crystal  symmetry  case  functional  T_C from J_ij fitted to energies of spin configurations [K]  experiment
monoclinic Li4Fe3F12  #5  transition: Curie  r2SCAN+U fit to orders, Monte Carlo  71  -
orthorhombic Fe2VO4  #74  transition: Curie  r2SCAN+U fit to orders, Monte Carlo  376  Fe2VO4 (spinel, Fd-3m): Curie temperature 458 K
Rb2CrF4  Cmce  transition: Curie  r2SCAN+U fit to orders, Monte Carlo  51  -
MnSc2CrO7  C2/m  transition: Curie  r2SCAN+U fit to orders, Monte Carlo  127  -